Simulation summary

Formula  Space group  Functional  Shortest Pt–Ga bond length [Å]
fluorite-type PtGa2  Fm-3m  r²SCAN  2.57